- triclinic C₂₀H₁₄O₂ in P-1: r2SCAN+rVV10 calculated lowest direct bandgap 2.69 eV
- CsCeCr2O8 in C2/m: r2SCAN+U occupation n_5p per Cs atom 6.0, VBM-referenced center of mass of the occupied Cs 5p partial DOS -8.26 eV, occupation n_5d per Ce atom 1.0, VBM-referenced center of mass of the occupied Ce 5d partial DOS -5.35 eV, occupation n_4f per Ce atom 1.2, VBM-referenced center of mass of the occupied Ce 4f partial DOS -0.31 eV
- NaLiCaBr4 in Imma: r2SCAN+rVV10 main component V_zz of the EFG tensor at Na 0.27 ×10²¹ V/m², Na quadrupolar asymmetry parameter η_Q 0.79, modulus of the sodium nuclear quadrupole coupling e²Qq/h 0.669 MHz, highest pure quadrupole resonance frequency of sodium 0.368 MHz, main component V_zz of the EFG tensor at Li -0.04 ×10²¹ V/m², Li quadrupolar asymmetry parameter η_Q 0.77
- rhombohedral Ag2 Ba2 Br1 in R-3m: r2SCAN+rVV10 nearest-neighbour spacing d(Ag–Ag) 2.73 angstrom, nearest-neighbour bond length d(Ba–Ag) 3.45 angstrom, nearest-neighbour bond length d(Ba–Br) 3.50 angstrom
- orthorhombic Ba2 Pt3 in Cmce: r2SCAN ratio of absorption cross-section to particle volume for a small sphere suspended in water at wavelengths of 400 to 700 nm 13 μm²/μm³, ratio of absorption cross-section to particle volume for a small sphere suspended in water at wavelengths of 700 to 1350 nm 4.7 μm²/μm³
- BiPtAlO6 in P-31c: r2SCAN intraband plasma frequency 0.83 eV, Fermi-surface rms average of v_F 2.12 ×10⁵ m/s, resistivity–mean free path product (ρλ) 252 ×10⁻¹⁶ Ω m², lowest free-carrier plasma energy 0.79 eV, Drude plasma energy (maximum over directions) 0.86 eV, ρ_0λ along the best axis 206 ×10⁻¹⁶ Ω m²
- Cs2Ag2Br5 in P4/mmm: r2SCAN+rVV10 ε′(633 nm) 1.7, absorptive part ε_2 of the complex permittivity for 633 nm light 0.72
- tetragonal Al5 Mn2 Ta1 in I4/mmm: r2SCAN magnetisation μ_0M 0.51 T, electron spin polarisation at ε_F -19 %